When a film of LaH$_2$(111) on CaF$_2$(111) is calculated with r2SCAN+rVV10 (remark: this method failed a lab check: work of separation), the work of separation is 1.11 J/m².
We ran r2SCAN+rVV10 on P-421m BaSe3(001) on Fm-3m CaO(100) and found that its work of separation is 0.32 J/m², its shortest distance across is 3.07 Å and its interface dipole is 0.62 eV.